Simulation summary

Ta5NbTe6 [P-62m] by PBEsol → formation energy 0.1 eV per atom
CsMgSbBr6 [P312] by DSH → calculated bandgap energy 5.1 eV
Ca2Bi2O7 [C2/m] by PET-OMat-S (machine-learned potential) → bulk modulus B0 67 GPa
TaNi5 [Cmmm] by MACE-MPA-0 (machine-learned potential) → modulus of rigidity (Hill average) 96.85 GPa, polycrystalline Young's modulus (Hill) 252.2 GPa, Poisson's ratio from the Hill-averaged bulk and shear moduli 0.302, speed of sound (longitudinal, polycrystalline) 5.571 km/s, polycrystalline shear wave velocity 2.967 km/s, elastic-constant Debye temperature TD 431.9 K